{"compound": "clean monoclinic ZrO2(001)", "system": "ordered monolayer of the carboxylic acid C19H38O2 (R-COOH → RCOO* + H*, R = octadecyl, H* on a surface anion), 2.48 molecules/nm², 2 per cell", "method": "r²SCAN+rVV10 on rev-vdW-DF2 geometries", "remark": "this kind of calculation missed its lab check; such changes were mostly too negative; the surface may rebuild to a lower form; includes a rearrangement of the surface", "coating-induced vacuum level shift without band bending [eV]": -1.27}
{"compound": "acetic acid adsorbed on bare 4H-SiC(11-20)", "system": "coverage 0.93 per nm², reacted: split into C2H3O2 (on C and Si) and H (on C), 1 O-H bond opened", "method": "rev-vdW-DF2//r²SCAN+rVV10", "remark": "the same calculation in r2SCAN+rVV10 missed its lab check; other products may be lower", "ΔE_ads, reactive, from the gas phase (exothermic < 0) [eV]": -5.09}